Formula	System	Theory	Remark	Result
an adlayer of atomic I on Si-terminated MnP-type RhSi(011) (axes b < a < c)	1.58 nm² cell	RPBE//rev-vdW-DF2	not checked against measurements	E_f per adsorbate at 10.1 nm⁻² (average, referenced to I2(g)) -0.35 eV
MeCp* layer on Ru(0001)	surface cell area 1.59 nm²	r²SCAN+rVV10//rev-vdW-DF2	not checked against measurements	adlayer formation energy per adsorbate at 0.6/nm², with gaseous CH4 and H2 as reference states 4.51 eV; adlayer formation energy per adsorbate at 1.3/nm², with gaseous CH4 and H2 as reference states 4.58 eV; adlayer formation energy per adsorbate at 1.9/nm², with gaseous CH4 and H2 as reference states 4.67 eV; adlayer formation energy per adsorbate at 2.5/nm², with gaseous CH4 and H2 as reference states 4.76 eV; adlayer formation energy per adsorbate at 3.1/nm², with gaseous CH4 and H2 as reference states 5.30 eV; adlayer formation energy per adsorbate at 4.4/nm², with gaseous CH4 and H2 as reference states 6.04 eV
an adlayer of MeCp on Rh(111)	1.57 nm² cell	r²SCAN+rVV10//rev-vdW-DF2	not checked against measurements; a forced packing, past saturation; the slab's lower magnetic state isn't used	adlayer formation energy per adsorbate at 4.5/nm², with gaseous CH4 and H2 as reference states 6.32 eV
adlayer of WCp on Si-terminated tetragonal WSi2(112)	surface cell area 1.24 nm²	optB88-vdW//rev-vdW-DF2	not checked against measurements; at best metastable in rev-vdW-DF2; a forced packing, past saturation	E_f per adsorbate at 4.8 nm⁻² (average, referenced to W(s), CH4(g) and H2(g)) 5.56 eV
Me-amd adlayer on Ni(111)	1.32 nm² cell, Me-amd: N,N'-dimethylacetamidinate	optB88-vdW//rev-vdW-DF2	not checked against measurements; a forced packing, past saturation	Ē_f per adsorbate (θ = 4.5 nm⁻², zero of energy: CH4(g), NH3(g), H2(g)) 4.18 eV
adsorbed layer of H atoms on Al-terminated Al3Ti(110)	surface cell area 1.4 nm²	rev-vdW-DF2	not checked against measurements	E_f per adsorbate at 15.0 nm⁻² (average, referenced to H2(g)) -0.10 eV; E_f per adsorbate at 17.1 nm⁻² (average, referenced to H2(g)) -0.11 eV; E_f per adsorbate at 21.4 nm⁻² (average, referenced to H2(g)) -0.09 eV
an adlayer of acac on Al-terminated θ-CuAl2(001)	1.46 nm² cell, acac: acetylacetonate	r²SCAN+rVV10//rev-vdW-DF2	not checked against measurements; may be too high, as it was run without spin	Ē_f per adsorbate (θ = 0.7 nm⁻², zero of energy: CH4(g), H2O(g), H2(g)) 3.07 eV
CH(ads) on RhAl(110), mixed Al–Rh termination	surface cell area 1.01 nm²	rev-vdW-DF2	not checked against measurements	adlayer formation energy per adsorbate at 1.0/nm², with gaseous CH4 and H2 as reference states 1.77 eV; adlayer formation energy per adsorbate at 4.0/nm², with gaseous CH4 and H2 as reference states 1.81 eV; adlayer formation energy per adsorbate at 5.9/nm², with gaseous CH4 and H2 as reference states 2.00 eV; adlayer formation energy per adsorbate at 7.9/nm², with gaseous CH4 and H2 as reference states 2.05 eV; adlayer formation energy per adsorbate at 9.9/nm², with gaseous CH4 and H2 as reference states 2.13 eV